When Mo3SnS7Te in P3m1 (+1% uniaxial strain along [1-100], other dimensions held) is calculated with HISS+SOC, the density of states N(E) averaged over approximately EF ± 0.4 eV is 0.058 states/eV per atom.